W<sub>4</sub>S<sub>3</sub>Se<sub>5</sub> in P3m1, +1.2% biaxial strain parallel to (0001)
functional: GFN1-xTB (tight binding)
remark: doubtful: it relaxed to a cell whose proportions differ from the given one's by over 8%
minimum optical phonon frequency ω<sub>min</sub> at the Γ point (imaginary modes negative): 15.96 cm^-1

Zn3SSe2 in P3m1
functional: DFT-r2SCAN
remark: without LO-TO splitting
highest Γ-point phonon frequency: 331 cm^-1

PbGe<sub>3</sub>O<sub>8</sub> in R-3
functional: MACE-MPA-0 (machine-learned potential)
incompressibility: 183 GPa

Nb<sub>6</sub>AlGa in Pm-3
functional: DFT-r2SCAN
density of states within about 0.2 eV of the Fermi energy: 1.329 states/eV per atom